{"formula": "monoclinic HfO₂", "case": "complex formed by Hf-site Ti and O-site S, charge -2, spin 1, on the O site with 3 Hf at a mean 2.08 Å, about C1 symmetry, nucleus: O with 3 Hf at 2.10 to 2.15 Å and 1 Ti at 2.22 Å, 2.22 Å from the atom with the most spin", "xc": "r2SCAN on HSE06 geometries", "local spin population from Voronoi analysis [electrons]": 0.045}
{"formula": "4H-SiC", "case": "interstitial Mo atom, 4H polytype, charge +3, spin 3/2, about C3v symmetry, nucleus: Si with 4 C at 1.84 to 1.99 Å and 1 Mo at 2.55 Å, 2.55 Å from the atom with the most spin, mean of 3 alike", "xc": "DD-PBE0 on HSE06 geometries", "remark": "the ground state is unsure", "local spin population from Voronoi analysis [electrons]": 0.031}